DFT results

| formula | symmetry | case | method | remark | density of states within about 0.4 eV of the Fermi energy [states/eV per atom] |
|---|---|---|---|---|---|
| Mg-Hf-In compound MgHf2In3 | No. 65 | aluminum incorporated on the magnesium sublattice (AlMg), 1 of 6 replaced | DFT (PBEsol) | - | 0.396 |
| Y-Ir-Zn compound YIrZn | No. 63 | platinum incorporated on the iridium sublattice (PtIr), 1 of 12 replaced | N12 | - | 0.502 |
| Si5C | No. 10 | neutral silicon-site vacancy (VSi) (site 1 of 5), 24-atom host supercell | r2SCAN meta-GGA | - | 0.133 |
| Y4BiAsTe2 | No. 10 | - | r2SCAN meta-GGA | - | 0.378 |
| lanthanum iridium tin germanide (LaIr2SnGe) | No. 129 | aluminum incorporated on the germanium sublattice (AlGe), 1 of 8 replaced | r²SCAN+SOC | - | 0.541 |
| C15 TiCo2 | - | - | r2SCAN meta-GGA | - | 1.297 |
| Pd2AuIn | P4/mmm | Ni substituting for Au, 1 in 8 | r2SCAN meta-GGA | - | 0.320 |
| lanthanum iridium cobalt oxide (LaIrCoO6) | No. 149 | - | r²SCAN+rVV10 | doubtful: the average over energy may be far from the value at the Fermi level itself, and can even change the other way | 0.354 |